α-cristobalite SiO2(101) with 4.9 single silanols per nm², surface O atom (bonded to H and Si, and to Hf of the adsorbate; donating an H bond to O; level with the adsorbate-free surface's top heavy atom) beside the adsorbed product of the step Hf-O-H* + TiCl4 → Hf-O-TiCl3* + HCl (earlier: HfCl4 binds at O-H and loses Cl as HCl, then H2O replaces the grafted group's Cl with OH, releasing HCl (three times)), coverage 0.61 per nm²
functional: PBEsol ΔSCF on r2SCAN+rVV10 geometries
remark: its lab check passed, but had no case like this; the product may have lower forms
core-level O 1s binding energy (from the vacuum level of the adsorbate-free surface, calibrated to one measured line): 539.72 eV
core-level O 1s binding-energy shift (relative to the substrate's own line): 1.78 eV